compound; symmetry; method; volume [Å^3/atom]
AsO₆₄V₁₅Zn₂₄; No. 8; DFT (r2SCAN); 11.1